First-principles data

| Formula | Symmetry | Case | Functional | Remark | Result |
|---|---|---|---|---|---|
| monoclinic LiK2BO3 | C2, #5 | hole transport | HSE06 + spin-orbit coupling | The holes are so heavy that they may hop rather than move in bands, which the calculation assumes | Seebeck coefficient at 600 K (doping 1e+18 per cm³) 821 μV/K; Seebeck coefficient at 600 K (doping 1e+19 per cm³) 622 μV/K; Seebeck coefficient at 600 K (doping 1e+20 per cm³) 424 μV/K; Seebeck coefficient at 600 K (doping 1e+21 per cm³) 222 μV/K |
| monoclinic Zn2Ba2ClF7 | P2_1/m, #11 | hole transport | r²SCAN + spin-orbit coupling | - | Seebeck coefficient at 600 K (doping 1e+18 per cm³) 812 μV/K; Seebeck coefficient at 600 K (doping 1e+19 per cm³) 614 μV/K; Seebeck coefficient at 600 K (doping 1e+20 per cm³) 415 μV/K; Seebeck coefficient at 600 K (doping 1e+21 per cm³) 218 μV/K |
| YbPo | Fm-3m | electrons | r²SCAN + spin-orbit coupling | The undoped crystal's own electrons and holes change the coefficient by 10 μV/K or more up to 10²⁰ per cm³ at 300 K, up to 10²¹ at 600 K and up to 10²¹ at 900 K, and the second set's often at heavier doping and lower temperature too. Those values hang on the overlap, and on giving electrons and holes the same relaxation time. r2SCAN can close a real gap. HSE06 gives these bands a gap of 0.45 eV | Seebeck coefficient at 600 K (doping 1e+18 per cm³) -76 μV/K; Seebeck coefficient at 600 K (doping 1e+19 per cm³) -76 μV/K; Seebeck coefficient at 600 K (doping 1e+20 per cm³) -75 μV/K; Seebeck coefficient at 600 K (doping 1e+21 per cm³) -61 μV/K |
| orthorhombic Bi2SeS2 | Immm, #71 | n-type carriers | r²SCAN + spin-orbit coupling | The undoped crystal's own electrons and holes change the coefficient by 10 μV/K or more up to 10¹⁹ per cm³ at 600 K and up to 10¹⁹ at 900 K, and the second set's often at heavier doping and lower temperature too. Those values hang on the gap, and on giving electrons and holes the same relaxation time. r2SCAN usually makes a gap too narrow. HSE06 gives these bands a gap of 0.41 eV | Seebeck coefficient at 600 K (doping 1e+18 per cm³) -142 μV/K; Seebeck coefficient at 600 K (doping 1e+19 per cm³) -304 μV/K; Seebeck coefficient at 600 K (doping 1e+20 per cm³) -157 μV/K; Seebeck coefficient at 600 K (doping 1e+21 per cm³) -56 μV/K |
| rhombohedral BaCa6O17P4 | R-3m, #166 | n-type carriers | r²SCAN + spin-orbit coupling | - | Seebeck coefficient at 600 K (doping 1e+18 per cm³) -524 μV/K; Seebeck coefficient at 600 K (doping 1e+19 per cm³) -328 μV/K; Seebeck coefficient at 600 K (doping 1e+20 per cm³) -147 μV/K; Seebeck coefficient at 600 K (doping 1e+21 per cm³) -32 μV/K |
| orthorhombic Mg2BaSe3 | Immm, #71 | n-type carriers | HSE06 + spin-orbit coupling | - | Seebeck coefficient at 600 K (doping 1e+18 per cm³) -472 μV/K; Seebeck coefficient at 600 K (doping 1e+19 per cm³) -277 μV/K; Seebeck coefficient at 600 K (doping 1e+20 per cm³) -110 μV/K |
| tetragonal Ag2BaGeS4 | I-42m, #121 | n-type carriers | r²SCAN + spin-orbit coupling | - | Seebeck coefficient at 600 K (doping 1e+18 per cm³) -402 μV/K; Seebeck coefficient at 600 K (doping 1e+19 per cm³) -212 μV/K; Seebeck coefficient at 600 K (doping 1e+20 per cm³) -74 μV/K |
| trigonal ThNaKF6 | P-3, #147 | hole transport | HSE06 + spin-orbit coupling | The holes are so heavy that they may hop rather than move in bands, which the calculation assumes | Seebeck coefficient at 600 K (doping 1e+18 per cm³) 851 μV/K; Seebeck coefficient at 600 K (doping 1e+19 per cm³) 653 μV/K; Seebeck coefficient at 600 K (doping 1e+20 per cm³) 454 μV/K; Seebeck coefficient at 600 K (doping 1e+21 per cm³) 254 μV/K |
| rhombohedral BaZnSe2O8 | R-3, #148 | n-type carriers | r²SCAN + spin-orbit coupling | - | Seebeck coefficient at 600 K (doping 1e+18 per cm³) -496 μV/K; Seebeck coefficient at 600 K (doping 1e+19 per cm³) -301 μV/K; Seebeck coefficient at 600 K (doping 1e+20 per cm³) -127 μV/K |
| monoclinic HgC4N2H4Br2 | C2/m, #12 | n-type carriers | r²SCAN + spin-orbit coupling | - | Seebeck coefficient at 600 K (doping 1e+18 per cm³) -659 μV/K; Seebeck coefficient at 600 K (doping 1e+19 per cm³) -461 μV/K; Seebeck coefficient at 600 K (doping 1e+20 per cm³) -266 μV/K; Seebeck coefficient at 600 K (doping 1e+21 per cm³) -99 μV/K |
| cubic Ba2TlSbO6 | Fm-3m, #225 | hole transport | HSE06 + spin-orbit coupling | - | Seebeck coefficient at 600 K (doping 1e+18 per cm³) 800 μV/K; Seebeck coefficient at 600 K (doping 1e+19 per cm³) 602 μV/K; Seebeck coefficient at 600 K (doping 1e+20 per cm³) 405 μV/K; Seebeck coefficient at 600 K (doping 1e+21 per cm³) 220 μV/K |
| cubic antiperovskite Sr3SbN | - | n-type carriers | HSE06 + spin-orbit coupling | - | Seebeck coefficient at 600 K (doping 1e+18 per cm³) -494 μV/K; Seebeck coefficient at 600 K (doping 1e+19 per cm³) -299 μV/K; Seebeck coefficient at 600 K (doping 1e+20 per cm³) -128 μV/K |
| Ge4Se3S | P-1 | electrons | HSE06 + spin-orbit coupling | - | Seebeck coefficient at 600 K (doping 1e+18 per cm³) -640 μV/K; Seebeck coefficient at 600 K (doping 1e+19 per cm³) -443 μV/K; Seebeck coefficient at 600 K (doping 1e+20 per cm³) -250 μV/K; Seebeck coefficient at 600 K (doping 1e+21 per cm³) -82 μV/K |
| hexagonal InMgSm | P-62m, #189 | n-type carriers | r²SCAN + spin-orbit coupling | The undoped crystal's own electrons and holes change the coefficient by 10 μV/K or more up to 10²¹ per cm³ at 300 K, up to 10²¹ at 600 K and up to 10²¹ at 900 K, and the second set's often at heavier doping and lower temperature too. Those values hang on the overlap, and on giving electrons and holes the same relaxation time. r2SCAN can close a real gap. In the DFT code and without spin-orbit coupling, HSE06 gives these bands no gap | Seebeck coefficient at 600 K (doping 1e+18 per cm³) -26 μV/K; Seebeck coefficient at 600 K (doping 1e+19 per cm³) -26 μV/K; Seebeck coefficient at 600 K (doping 1e+20 per cm³) -28 μV/K; Seebeck coefficient at 600 K (doping 1e+21 per cm³) -40 μV/K |
| trigonal Zr(HPO3)2 (zirconium phosphite) | P-3, #147 | hole transport | r²SCAN + spin-orbit coupling | - | Seebeck coefficient at 600 K (doping 1e+18 per cm³) 738 μV/K; Seebeck coefficient at 600 K (doping 1e+19 per cm³) 540 μV/K; Seebeck coefficient at 600 K (doping 1e+20 per cm³) 342 μV/K; Seebeck coefficient at 600 K (doping 1e+21 per cm³) 149 μV/K |
| rhombohedral RhScSr3O6 | R-3c, #167 | hole transport | HSE06 + spin-orbit coupling | - | Seebeck coefficient at 600 K (doping 1e+18 per cm³) 746 μV/K; Seebeck coefficient at 600 K (doping 1e+19 per cm³) 548 μV/K; Seebeck coefficient at 600 K (doping 1e+20 per cm³) 351 μV/K; Seebeck coefficient at 600 K (doping 1e+21 per cm³) 164 μV/K |
| PbSn3Te4 | Pm-3m | electrons | r²SCAN + spin-orbit coupling | The undoped crystal's own electrons and holes change the coefficient by 10 μV/K or more up to 10¹⁹ per cm³ at 300 K, up to 10²⁰ at 600 K and up to 10²⁰ at 900 K, and the second set's often at heavier doping and lower temperature too. Those values, of which some even have their sign reversed, hang on the overlap, and on giving electrons and holes the same relaxation time. r2SCAN can close a real gap. HSE06 gives these bands no gap | Seebeck coefficient at 600 K (doping 1e+18 per cm³) 54 μV/K; Seebeck coefficient at 600 K (doping 1e+19 per cm³) 20 μV/K; Seebeck coefficient at 600 K (doping 1e+20 per cm³) -98 μV/K; Seebeck coefficient at 600 K (doping 1e+21 per cm³) -94 μV/K |
| MgAl2H8 | P-3m1 | holes | HSE06 + spin-orbit coupling | - | Seebeck coefficient at 600 K (doping 1e+18 per cm³) 782 μV/K; Seebeck coefficient at 600 K (doping 1e+19 per cm³) 584 μV/K; Seebeck coefficient at 600 K (doping 1e+20 per cm³) 386 μV/K; Seebeck coefficient at 600 K (doping 1e+21 per cm³) 198 μV/K |
| BeSnSb2 | I-42d | electrons | HSE06 + spin-orbit coupling | - | Seebeck coefficient at 600 K (doping 1e+18 per cm³) -303 μV/K; Seebeck coefficient at 600 K (doping 1e+19 per cm³) -307 μV/K; Seebeck coefficient at 600 K (doping 1e+20 per cm³) -142 μV/K; Seebeck coefficient at 600 K (doping 1e+21 per cm³) -66 μV/K |
| ThOS | P4/nmm | holes | r²SCAN + spin-orbit coupling | - | Seebeck coefficient at 600 K (doping 1e+18 per cm³) 595 μV/K; Seebeck coefficient at 600 K (doping 1e+19 per cm³) 398 μV/K; Seebeck coefficient at 600 K (doping 1e+20 per cm³) 209 μV/K; Seebeck coefficient at 600 K (doping 1e+21 per cm³) 74 μV/K |
| trigonal Sr3TeSe2 | P-3m1, #164 | hole transport | HSE06 + spin-orbit coupling | - | Seebeck coefficient at 600 K (doping 1e+18 per cm³) 531 μV/K; Seebeck coefficient at 600 K (doping 1e+19 per cm³) 336 μV/K; Seebeck coefficient at 600 K (doping 1e+20 per cm³) 158 μV/K; Seebeck coefficient at 600 K (doping 1e+21 per cm³) 56 μV/K |
| cubic BiIrZr | F-43m, #216 | n-type carriers | HSE06 + spin-orbit coupling | - | Seebeck coefficient at 600 K (doping 1e+18 per cm³) -342 μV/K; Seebeck coefficient at 600 K (doping 1e+19 per cm³) -166 μV/K; Seebeck coefficient at 600 K (doping 1e+20 per cm³) -64 μV/K |
| Ba2SrGa2As4 | C2/m | electrons | r²SCAN + spin-orbit coupling | The undoped crystal's own electrons and holes change the coefficient by 10 μV/K or more up to 10¹⁸ per cm³ at 300 K, up to 10¹⁹ at 600 K and up to 10²⁰ at 900 K, and the second set's often at heavier doping and lower temperature too. Those values hang on the gap, and on giving electrons and holes the same relaxation time. r2SCAN usually makes a gap too narrow. HSE06 gives these bands a gap of 0.44 eV | Seebeck coefficient at 600 K (doping 1e+18 per cm³) -99 μV/K; Seebeck coefficient at 600 K (doping 1e+19 per cm³) -162 μV/K; Seebeck coefficient at 600 K (doping 1e+20 per cm³) -170 μV/K; Seebeck coefficient at 600 K (doping 1e+21 per cm³) -25 μV/K |
| SrPtGe | P213 | holes | HSE06 + spin-orbit coupling | - | Seebeck coefficient at 600 K (doping 1e+18 per cm³) 13 μV/K; Seebeck coefficient at 600 K (doping 1e+19 per cm³) 13 μV/K; Seebeck coefficient at 600 K (doping 1e+20 per cm³) 13 μV/K; Seebeck coefficient at 600 K (doping 1e+21 per cm³) 14 μV/K |